With HSE06, we obtain for NbPt2 [Cmcm] an E_form of -0.85 eV per atom.